Calculated properties

Within HSE06, Sn_{Zr} in baddeleyite (zirconia) (charge +1, spin 1/2, about C1 symmetry, nucleus: Zr with 7 O at 2.05 to 2.27 Å, 2.27 Å from the atom with the most spin) (remark: the isotropic part lacks core polarization) is found to have a ⁹¹Zr anisotropic hyperfine coupling constant b (A∥ = a + 2b) of 0.55 MHz.